Within DFT (PBEsol), a (010) slab of Ir₂Pt (ca. 12 Å thick, outermost iridium exchanged for rhodium) is found to have an electronic density of states near the Fermi level (within about 0.2 eV) of 1.183 states/eV per atom.
PtAgCu₂ (I4/mmm) was studied in WC, where its electronic density of states near the Fermi level (within about 0.2 eV) equals 0.269 states/eV per atom and its mean Fermi velocity ⟨vF⟩ equals 9.014 10⁵ m/s.
Within r2SCAN meta-GGA, the (001) surface plane of Ti₈In (I4/mmm) (5.9 Å thick film) is found to have an electronic density of states near the Fermi level (within about 0.2 eV) of 1.111 states/eV per atom.
The (110) surface plane of Nb₃Cr (Fm-3m) (9.0 Å thick film) was studied in r2SCAN meta-GGA, where its electronic density of states near the Fermi level (within about 0.2 eV) equals 1.115 states/eV per atom.